| Compound | Space group | System | Method | Remark | Result |
|---|---|---|---|---|---|
| SrPd4Bi2 | I4/mcm | neutral bismuth-on-palladium antisite defect, relative to the pure elements, supercell of 28 atoms | hybrid DFT (HSE06) | doubtful: it includes the strain energy of another functional's geometry | E_form 1.3 eV |
| CrRh | P4/mmm | rhodium-site palladium, substituted fraction x = 1/16 | DFT-LDA | - | energy of substitution 0.4 eV |
| AlNbC2(11-20) surface | R-3m | 7.8-Å-thick slab | mBEEF | - | E_vac − E_F 4.7 eV |
| MgAg3(0001) surface | P6_3/mmc | 7.1-Å-thick slab | DFT (PBEsol) | - | E_vac − E_F 4.3 eV |
| Ti2Pd2Sn(0001) surface | R-3m | 14.2-Å-thick slab | r2SCAN+D3(BJ)-ATM | - | density of states N(E) averaged over approximately E_F ± 0.2 eV 0.546 states/eV per atom; spin polarization P close to the Fermi level 48.88 %; maximum atom-resolved spin moment 0.898 μ_B |
| Ga2V2O7(110) surface | C2/m | 4.9-Å-thick slab | PBEsol+DMFT | - | maximum PM-phase persistent d-shell moment 0.761 μ_B; highest instantaneous on-site magnetic moment of the d electrons 1.596 μ_B |
| NbMo3Se8 | P-6m2 | - | GFN1-xTB (tight binding) | doubtful: it relaxed to a cell whose proportions differ from the given one's by over 8% | density of states N(E) averaged over approximately E_F ± 0.4 eV 0.308 states/eV per atom |
| WMo2Ru5 | Fmm2 | neutral ruthenium-on-molybdenum antisite defect, relative to the pure elements, supercell of 32 atoms | MACE-MPA-0 (machine-learned potential) | - | E_form -0.2 eV |
| Ca5MnP4 | Cm | (010) surface, 4.0 Å film | DFT (r2SCAN) | not the ground state | IP 3.4 eV |
| La3NiSn | P63/mmc | (10-10) surface, 6.4 Å film | MACE-MPA-0 (machine-learned potential) | - | surface energy σ 0.5 J/m2 |
| Mg3Se2S | Cm | - | SevenNet-0 (machine-learned potential) | - | cell volume per atom 26 A^3/atom |
| CoAuSn4 | R-3m | (11-20) surface, 13.4 Å film | HSEsol | doubtful: it includes the strain energy of another functional's geometry | surface energy σ 0.8 J/m2 |